second TS in the aqueous Sc-N bond-breaking reaction between HF and the ScCl2(H2O)-NHSc(OH)2(H2O) cluster model of ScN, 3 further explicit waters, etchant at 1 mol/L, a path on which the metal first binds the new group; at this point: Sc-N breaks and 2 H transfers
functional: B3LYP-D4/C-PCM
Sc–N distance to the leaving group: 2.440 angstrom
magnitude of the imaginary vibrational frequency: 1273 1/cm